Simulation summary

Crystal & Space group & System & Method & Cell volume per atom [Å³ per atom] \\
\hline
LiFeI$_{4}$ & P2/m, #10 & no spin & rev-vdW-DF2 & 29.4 \\
Ag2HgSiS4 & Pmn21 & -4.5% biaxial strain in the (001) plane & hybrid DFT (HSE06) & 21.4 \\